Simulation summary

| Crystal | Symmetry | Case | Method | Remark | Result |
|---|---|---|---|---|---|
| SrIr2B2 | Fddd | - | PBEsol+SOC | - | density of states within about 0.2 eV of the Fermi level 0.185 states/eV per atom |
| ZrPdAuIn | F-43m | - | HSEsol | - | density of states within about 0.2 eV of the Fermi level 0.311 states/eV per atom; mean Fermi velocity 7.933 10⁵ m/s |
| V2AlO6 | C2/m | - | optB88-vdW | - | density of states within about 0.2 eV of the Fermi level 0.384 states/eV per atom; spin polarisation near the Fermi level 86.71 %; largest spin moment on one atom 0.487 μB |
| Ti5Au | C2/m | - | DFT-r2SCAN | - | density of states within about 0.2 eV of the Fermi level 1.548 states/eV per atom |
| Ag8Al | C2/m | - | WC | doubtful | density of states within about 0.2 eV of the Fermi level 0.248 states/eV per atom |
| V5TaSiC3 | P3m1 | - | DFT-r2SCAN | - | density of states within about 0.2 eV of the Fermi level 0.609 states/eV per atom; spin polarisation near the Fermi level -4.12 %; largest spin moment on one atom 0.625 μB |
| CrPd6Au2 | C2/m | - | PBEsol+SOC | - | density of states within about 0.2 eV of the Fermi level 1.226 states/eV per atom; largest spin moment on one atom 2.935 μB; largest orbital moment on one atom, in size 0.061 μB |
| Ir2InB | Cmcm | - | DFT-r2SCAN | - | density of states within about 0.2 eV of the Fermi level 0.280 states/eV per atom |
| AgAl2S4 | P-42m | - | HISS | - | density of states within about 0.2 eV of the Fermi level 0.480 states/eV per atom |
| CoIrGe2 | P21 | - | mBEEF | - | density of states within about 0.2 eV of the Fermi level 0.325 states/eV per atom |
| NiCu2 | C2/m | at 16 GPa | DFT-HSE06 | - | density of states within about 0.2 eV of the Fermi level 0.334 states/eV per atom |
| Fe2Ni3Cu | P4/mmm | biaxially strained by +1.5% in the (110) plane | DFT-r2SCAN | - | density of states within about 0.2 eV of the Fermi level 0.620 states/eV per atom; spin polarisation near the Fermi level -56.69 %; largest spin moment on one atom 2.878 μB |
| FeSi2 | P6/mmm | - | TM | - | density of states within about 0.2 eV of the Fermi level 0.474 states/eV per atom; mean Fermi velocity 5.551 10⁵ m/s; spin polarisation near the Fermi level -21.41 %; largest spin moment on one atom 2.381 μB; energy relative to the Cmce structure 639.6 meV/atom |
| Sc2PSe | Pmmn | +1.5% biaxial strain in the (001) plane, other dimensions held | DFT-HSE06 | - | density of states within about 0.2 eV of the Fermi level 0.273 states/eV per atom; energy relative to the unstrained cell 6.355 meV/atom; mean in-plane stress, positive in tension 3.350 GPa |
| Pb2TiBiSe6 | R-3 | biaxially strained by -3% in the (0001) plane | revTPSS | - | density of states within about 0.2 eV of the Fermi level 0.452 states/eV per atom |
| CsMg2Pb2As3 | Pmmm | - | AM05 | - | density of states within about 0.2 eV of the Fermi level 0.133 states/eV per atom |
| CoNi2Ga | P4/mmm | - | vdW-DF-C09 | - | density of states within about 0.2 eV of the Fermi level 1.114 states/eV per atom; mean Fermi velocity 2.069 10⁵ m/s; spin polarisation near the Fermi level -63.07 %; largest spin moment on one atom 1.160 μB |
| Co5Ni | Cmmm | -0.8% uniaxial strain along [100] | DFT (LDA) | - | density of states within about 0.2 eV of the Fermi level 1.189 states/eV per atom; spin polarisation near the Fermi level -72.01 %; largest spin moment on one atom 1.609 μB |
| PdPt5 | C2/m | uniaxial strain ε = -2.25% along [010] | DFT-r2SCAN | - | density of states within about 0.2 eV of the Fermi level 1.686 states/eV per atom; energy relative to the unstrained cell 5.570 meV/atom; uniaxial stress, positive in tension -5.877 GPa |
| Mo4Cu3 | Fmmm | +3.6% strain along [001], no Poisson relaxation | HISS | - | density of states within about 0.2 eV of the Fermi level 0.561 states/eV per atom |
| Cu4AgAl5 | P4/mmm | - | DFT-PBEsol | - | density of states within about 0.2 eV of the Fermi level 0.336 states/eV per atom |
| TiRh4Al5 | P4/mmm | (001) plane strained biaxially by -2.25%, remaining dimensions unchanged | SCAN | - | density of states within about 0.2 eV of the Fermi level 0.299 states/eV per atom |
| MnAl6Ge2 | P-62m | in the MnAl6Si2 lattice | DFT-PBEsol | - | density of states within about 0.2 eV of the Fermi level 0.351 states/eV per atom; shear modulus (Hill average) 58.62 GPa; Young's modulus (Hill average) 149.8 GPa; elastic constant C11 201.0 GPa; elastic constant C12 76.39 GPa; elastic constant C13 78.86 GPa |
| Y2TiCu6 | P6/mmm | - | HISS | - | density of states within about 0.2 eV of the Fermi level 0.582 states/eV per atom |
| Hf3Pd2In3 | P-62m | - | DFT-PBEsol | - | density of states within about 0.2 eV of the Fermi level 0.677 states/eV per atom |
| ZrPdCuTl | F-43m | - | LAK | - | density of states within about 0.2 eV of the Fermi level 0.348 states/eV per atom; mean Fermi velocity 5.205 10⁵ m/s |
| Pt2NiAg3 | C2/m | on the lattice of Pt2NiCu3 | DFT-r2SCAN | - | density of states within about 0.2 eV of the Fermi level 0.470 states/eV per atom; shear modulus (Hill average) 111.5 GPa; Young's modulus (Hill average) 307.2 GPa; Poisson's ratio (Hill average) 0.378; longitudinal speed of sound in a polycrystal 5.806 km/s; transverse speed of sound in a polycrystal 2.575 km/s |
| CaLaCo4As4 | P4/mmm | - | DFT (LDA) | - | density of states within about 0.2 eV of the Fermi level 0.669 states/eV per atom; spin polarisation near the Fermi level -1.41 %; largest spin moment on one atom 0.716 μB |
| Hf2Sn | I4/mmm | biaxially strained by -1.5% in the (001) plane | DFT (LDA) | doubtful: the average over energy may be far from the value at the Fermi level itself, and can even change the other way | density of states within about 0.2 eV of the Fermi level 0.518 states/eV per atom |
| MoCo7 | P-6m2 | - | DFT-r2SCAN | doubtful | density of states within about 0.2 eV of the Fermi level 1.061 states/eV per atom; spin polarisation near the Fermi level -27.26 %; shear modulus (Hill average) 83.94 GPa; Young's modulus (Hill average) 221.8 GPa; elastic constant C11 359.6 GPa; elastic constant C12 204.2 GPa |
| HfIr5Al4 | P4/mmm | uniaxial strain ε = +2.25% along [001] | DFT (LDA) | - | density of states within about 0.2 eV of the Fermi level 0.225 states/eV per atom |
| RuZn2Cu4 | R3m | - | DFT-HSE06 | - | density of states within about 0.2 eV of the Fermi level 0.366 states/eV per atom |